Computed values

Hf<sub>11</sub>Zr<sub>4</sub>C<sub>8</sub> (P3m1) was studied in DFT-r2SCAN, where its signed spin polarisation of the current (majority +, minority −) equals 10 %, its lowest Drude plasma frequency in any crystal direction equals 0.40 eV, its ω<sub>p</sub> (maximum over directions) equals 3.03 eV, its ρ<sub>0λ</sub> equals 27.3 10⁻¹⁶ Ω m², its ρλ along the best axis equals 18.4 10⁻¹⁶ Ω m² and its ρλ along the worst axis equals 747.5 10⁻¹⁶ Ω m².
Within DFT-r2SCAN, HfTa4MoAs6 (P-6m2) is found to have a computed energy gap of 0.0 eV.
Within DFT-r2SCAN, Chevrel-phase KMo<sub>6</sub>S<sub>8</sub> is found to have a density of 4.89 g/cm3, an energy relative to competing phases of 29 meV per atom, an energy of cohesion of 4.79 eV per atom and a Fermi-level density of states of 0.52 per eV per atom.
Within r²SCAN+rVV10, Li6Cd5SnSb4 (I-4) is found to have a formation energy from the elements of -0.4 eV per atom.
Within r²SCAN+U, a (10-14)-oriented surface of YNi<sub>4</sub>In<sub>3</sub>O<sub>14</sub> (R-3m) (ISPIN = 1) (remark: may be polar) is found to have a surface energy γ of 1.8 J m-2.
Within r²SCAN+U, melanotekite (Pb<sub>2</sub>Fe<sub>2</sub>Si<sub>2</sub>O<sub>9</sub>) is found to have an average volume per atom of 13 Å3/atom.
Within DFT-r2SCAN, a (100)-oriented surface of GdMnCu<sub>4</sub> (Cmmm) is found to have a surface energy γ of 1.5 J m-2.
Ga2BiSb2 (P3m1) was studied in DFT-r2SCAN (remark: with spin-orbit coupling), where its energy relative to competing phases equals 31 meV per atom.
Within Boltzmann equation in the hybrid HSE06, NiPtO<sub>3</sub> (R-3) (temperature: 300) is found to have a mean relative phonon linewidth at 300 K (BTE, HSE06) of 0.81 % and an off-diagonal share of the lattice thermal conductivity at 300 K in an HSE06 BTE calculation of 0.70 %.
Within DD-RSH-CAM, NaB<sub>3</sub>C (Pnma) is found to have a computed energy gap of 2.0 eV.
Within DFT-r2SCAN, a (131)-oriented surface of Ca<sub>5</sub>Ge<sub>2</sub>N<sub>6</sub> (C2/m) is found to have a surface energy γ of 1.1 J m-2.
Sc<sub>2</sub>NiCu (Fm-3m) was studied in DFT-r2SCAN, where its electrical resistivity of a square nanowire 8 nm wide at 300 K (r2SCAN) equals 23.9 uOhm cm.
Within r²SCAN+rVV10, a (01-18)-oriented surface of CsIn<sub>2</sub>SbAs (R-3m) is found to have a vacuum work function of 3.8 eV.
cubic Ca<sub>3</sub>N<sub>2</sub> was studied in DFT-r2SCAN, where its density equals 2.66 g/cm3, its energy relative to competing phases equals -63 meV per atom and its energy of cohesion equals 4.12 eV per atom. When Ca3N2 (Ia-3) is measured, the density is 2.67 g/cm³ (cubic, 298 K).
Within DFT-HSE06, Si<sub>3</sub>As<sub>4</sub> (P2<sub>1</sub>/m) (temperature: 300) is found to have a HSE06 BTE lattice thermal conductivity κ<sub>L</sub> in the best-conducting direction at 300 K of 32.82 W/m-K, an isotropic average of κ<sub>l</sub> at 300 K in the absence of isotopic disorder (HSE06 Boltzmann transport calculation) of 14.75 W/m-K, a τ<sub>4ph</sub>⁻¹/τ<sub>tot</sub>⁻¹ for heat-carrying phonons at T = 300 K (HSE06, Boltzmann equation) of 8.9 %, a mean free path above which phonons carry half of the heat at 300 K (Boltzmann transport, HSE06) of 129.6 nm, a κ<sub>ph</sub>(300 K) along a from HSE06 Boltzmann transport calculations of 7.72 W/m-K and a κ<sub>L</sub> along b at 300 K (BTE, HSE06) of 32.82 W/m-K.
Within a calculation of effective masses (r²SCAN on HSE06's structure, without spin-orbit coupling), AlTa<sub>8</sub>IO<sub>25</sub> (I-4) (remark: or more) is found to have an electron effective mass in the heaviest direction of 50 m₀.